Simulation summary

Compound  Theory  Minimum adsorbate–surface C–Pt distance [Å]  d<sub>max</sub>(C-C) within the adsorbate [Å]
CCHCH2CHCCHC adsorbed on Pt(111)  rev-vdW-DF2  1.96  1.52